First-principles data

Compound, Space group, Theory, Wavenumber of the lowest-lying optical phonon at the Brillouin zone centre (negative if imaginary) [cm⁻¹]
VAg3, Pm-3m, MACE-MPA-0 (machine-learned potential), 83.77
Th2SiGe, Pmc21, PET-MAD-S 1.6 (machine-learned potential), 73.18